Computed values

r2SCAN+rVV10 run on h-Al2Ti finished: density of states N(E) averaged over approximately E_F ± 0.2 eV = 0.402 states/eV per atom, direction-averaged Drude plasma frequency = 3.561 eV, product of resistivity and electron mean free path, averaged over directions = 19.48 10⁻¹⁶ Ω m²